First-principles data

## TiB in Cmcm
HSEsol+SOC results
average DOS within approximately ±0.2 eV of the Fermi level: 0.340 states/eV per atom
mean magnitude of the group velocity on the Fermi surface: 5.665 10⁵ m/s

## Sc2HfCdC in P4/mmm
LDA results
average DOS within approximately ±0.2 eV of the Fermi level: 0.771 states/eV per atom

## CoTeI in Pmmn, at p = 3 GPa
HSE06 results
average DOS within approximately ±0.2 eV of the Fermi level: 0.199 states/eV per atom

## RuRh5 in Cmmm
r2SCAN results
average DOS within approximately ±0.2 eV of the Fermi level: 1.087 states/eV per atom

## SrLaSi2 in Cmcm
r2SCAN results
average DOS within approximately ±0.2 eV of the Fermi level: 0.557 states/eV per atom

## Sc4AsTe3 in Cmmm, on the lattice of La4AsTe3
HSE06 results
average DOS within approximately ±0.2 eV of the Fermi level: 0.493 states/eV per atom

## Hf2Si in I4/mcm
rev-vdW-DF2 results
average DOS within approximately ±0.2 eV of the Fermi level: 0.410 states/eV per atom

## TaCuAg in P4/nmm
PBEsol results
average DOS within approximately ±0.2 eV of the Fermi level: 0.470 states/eV per atom
elastic stiffness c11: 243.4 GPa
elastic stiffness c12: 121.2 GPa
elastic stiffness c13: 134.1 GPa
elastic stiffness c33: 183.1 GPa
elastic stiffness c44: 65.21 GPa